Computed values

LaYMn₄Si₄ [P4/mmm, #123], rhenium-for-manganese substitution (Re_Mn), 1 in 12 by HSEsol => density of states within about 0.4 eV of the Fermi level 0.292 states/eV per atom, spin polarisation near the Fermi level -15.37 %, net spin moment of the cell 43.29 μB, largest spin moment on one atom 4.092 μB
Hf5Si4 [P41212], Zr substituting for Hf (6-fold site), 1 in 20 by optPBE-vdW => density of states within about 0.4 eV of the Fermi level 0.517 states/eV per atom